formula, symmetry, theory, result
Ti4TaIr, C2/m, DFT (r2SCAN), density of states at the Fermi level with spin-orbit coupling 1.07 per eV per atom; cohesive energy E_c including the spin-orbit interaction 5.81 eV/atom
Zr₂TaGe₂, "P4/mbm, no. 127", DFT (r2SCAN), density of states at the Fermi level with spin-orbit coupling 0.36 per eV per atom